First-principles data

* LiMoN2 (P63/mmc), (10-13) surface: r²SCAN work function 4.75 eV
* tetragonal Li3Pt2In3 (P-4m2), (112) surface: r²SCAN work function 4.14 eV
* orthorhombic Y2TaReB8 (Pmc21), (140) surface: r²SCAN work function 4.01 eV
* rhombohedral Pb4Bi3 (R-3), (11-20) surface: r2SCAN+rVV10 work function 4.04 eV
* cubic VMnCoGa (F-43m), (110) surface: r²SCAN work function 4.56 eV
* Ba2HgGe (Fm-3m), (110) surface: r²SCAN work function 2.50 eV
* tetragonal ZrNb12N (I4/mmm), (110) surface: r²SCAN work function 4.40 eV
* trigonal MgTa3N4 (P-3m1), (01-13) surface: r²SCAN work function 3.36 eV
* orthorhombic LiY2AlB8 (Amm2), (120) surface: r²SCAN work function 3.77 eV
* trigonal RePt2 (P-3m1), (0001) surface: r2SCAN+rVV10 work function 5.06 eV
* tetragonal BaAg4Al4 (I422), (001) surface: r²SCAN work function 3.65 eV
* Ti2InC MAX phase, (10-10) surface: r²SCAN work function 4.06 eV
* tetragonal MnNiAs (P4/nmm), (112) surface: r²SCAN work function 4.49 eV
* Pd5Al3 (Pbam), (201) surface: r²SCAN work function 4.80 eV
* monoclinic Co4Al13 (C2/m), (010) surface, no spin: r²SCAN work function 4.33 eV
* cubic HfZrRu2 (Fm-3m), (100) surface: r²SCAN work function 3.34 eV
* hexagonal Ni3Pt (P63/mmc), (20-21) surface: r²SCAN work function 4.78 eV
* orthorhombic Ta5W2Mo2B2 (Cmmm), (170) surface: r²SCAN work function 4.49 eV
* hexagonal Ti4GeB4N (P63/mmc), (10-16) surface: r²SCAN work function 3.97 eV
* cubic Sr2TiTaO6 (Fm-3m), (111) surface: r²SCAN work function 2.71 eV
* K2CuZnSb2 (P-6m2), (11-24) surface: r2SCAN+rVV10 work function 3.90 eV
* D022 TaNi3 (I4/mmm), (112) surface, no spin: r²SCAN work function 4.93 eV
* cubic CaPt6O8 (Pm-3), (111) surface: r²SCAN work function 5.02 eV
* BaPd5 (P6/mmm), (10-10) surface: r²SCAN work function 2.80 eV